- [Fe(CN)2(H2O)4]+ (solvent: water), octahedral, sextet, ligand bound by 2 C; ligand, in any protonation state: cyanide: B3LYP-D4/C-PCM with no outer waters length of the iron–carbon bond to the ligand 2.099 Å, shortest Fe–OH2 bond length 2.075 Å, longest Fe–water bond distance 2.125 Å